interstitial H in amorphous In-Hf oxide (In:Hf = 5:1), mean over samples, Fermi level at the conduction band minimum, against ½H2
functional: HSE06 (relaxed in HSE06)
remark: a learned potential made the glass; the activation energy is too high, to judge by measurements on In-Ga-Zn oxides
combined formation (lowest) and long-range migration energy, E_f + E_b, in the +1 charge state: 0.30 eV

hydrogen interstitial (H_i) in amorphous In-Si oxide with In:Si = 5:1, sample #3 (155 atoms), Fermi level at the CBM, relative to ½H2
functional: HISS
remark: a learned potential made the glass; the activation energy is too high, to judge by measurements on In-Ga-Zn oxides
combined formation (lowest) and long-range migration energy, E_f + E_b, in the +1 charge state: 0.50 eV

hydrogen interstitial (H_i) in a-In-Ga-Mg-O with In:Ga:Mg = 1:1:1, sample #1 (154 atoms), Fermi level at the CBM, relative to ½H2
functional: r²SCAN
remark: a learned potential made the glass; the activation energy is too high, to judge by measurements on In-Ga-Zn oxides; corrected for the glass's own relaxation
combined formation (lowest) and long-range migration energy, E_f + E_b, in the +1 charge state: 0.50 eV

interstitial H in amorphous In2O3 (in cells of 150 atoms), sample #6 (150 atoms), Fermi level at the CBM, relative to ½H2
functional: HSE06
remark: a learned potential made the glass; the activation energy is too high, to judge by measurements on In-Ga-Zn oxides
combined formation (lowest) and long-range migration energy, E_f + E_b, in the +1 charge state: -0.30 eV